Computed values

## Ca3Ga2Ge4 (010) surface (C2/m), 8.2 Å film
DFT (LDA) results
remark: doubtful: the cells may differ in a second way, such as a distortion that only some of them made, so their differences needn't come from the stated change
density of states within about 0.2 eV of the Fermi level: 0.308 states/eV per atom

## BaAuGa2, slab cut parallel to the (001) plane, about 14 Å thick (on the ordered crystal's own axes), with Cd for the outermost Ga
DFT-r2SCAN results
density of states within about 0.2 eV of the Fermi level: 0.581 states/eV per atom

## CrTiZrN3 (110) surface (I4mm), 8.7 Å film
DFT-HSE06 results
density of states within about 0.2 eV of the Fermi level: 0.130 states/eV per atom
spin polarisation near the Fermi level: -37.44 %
largest spin moment on one atom: 3.151 μB

## RuPdAs (110) surface (F-43m), 10.1 Å film
DFT (LDA) results
density of states within about 0.2 eV of the Fermi level: 0.657 states/eV per atom

## CrP4, slab cut parallel to the (001) plane, about 11 Å thick, with As for the outermost P
vdW-DF-cx results
density of states within about 0.2 eV of the Fermi level: 0.286 states/eV per atom
spin polarisation near the Fermi level: -3.88 %
largest spin moment on one atom: 1.503 μB

## HfNb2IrO8 (010) surface (Cmmm), 10.2 Å film
HSEsol results
remark: doubtful: the run may have ended in a false, metastable or unconverged electronic or spin state
density of states within about 0.2 eV of the Fermi level: 0.156 states/eV per atom

## IrB, (11-20) film, about 14 Å thick, with Ru for the outermost Ir
DFT-PBEsol results
density of states within about 0.2 eV of the Fermi level: 0.446 states/eV per atom

## Y4AuAl3 (P4/mmm)
DFT-PBEsol results
density of states within about 0.2 eV of the Fermi level: 0.688 states/eV per atom
shear modulus (Hill average): 34.50 GPa
Young's modulus (Hill average): 89.43 GPa
elastic constant C11: 98.74 GPa
elastic constant C12: 59.31 GPa
elastic constant C13: 63.19 GPa

## TiV2N (100) surface (P4/nmm), 9.0 Å film
r2SCAN+D3(BJ)-ATM results
density of states within about 0.2 eV of the Fermi level: 0.841 states/eV per atom

## Mg3Hf2TaN6 (100) surface (C2/m), 13.3 Å film
DFT-r2SCAN results
density of states within about 0.2 eV of the Fermi level: 0.137 states/eV per atom

## MoPt3 (I4/mmm)
DFT (LDA) results
density of states within about 0.2 eV of the Fermi level: 0.781 states/eV per atom
mean Fermi velocity: 4.254 10⁵ m/s

## Sc2CuGe2 (C2/m), (010) surface, 8.1 Å film
DFT-PBEsol results
density of states within about 0.2 eV of the Fermi level: 0.790 states/eV per atom

## Ru4GeSi3 (110) surface (P4/mmm), 4.1 Å film
DFT-HSE06 results
density of states within about 0.2 eV of the Fermi level: 0.444 states/eV per atom

## La2NiAl4Ge2 (100) surface (I4/mmm), 4.2 Å film
r2SCAN+rVV10 results
density of states within about 0.2 eV of the Fermi level: 0.558 states/eV per atom

## ScPtAl (001) surface (Pnma), 11.3 Å film
DFT-HSE06 results
density of states within about 0.2 eV of the Fermi level: 0.466 states/eV per atom

## LaTi2Ga4 (100) surface (I4/mmm), 10.3 Å film
DFT-r2SCAN results
density of states within about 0.2 eV of the Fermi level: 1.004 states/eV per atom